formula & system & theory & remark & transition level above valence band of 4H-SiC (+2/0) [eV] \\
\hline
O vacancy with added 2 H near the interface of nitrided SiO2 on the polar faces of 4H-SiC & 0.9 Å into the amorphous SiO2 from interface 1, the Si face, (0001), of 4H-SiC against nitrided SiO2 & r²SCAN & one site in one model; the same calculation in HSE06 missed its lab check & 0.23 \\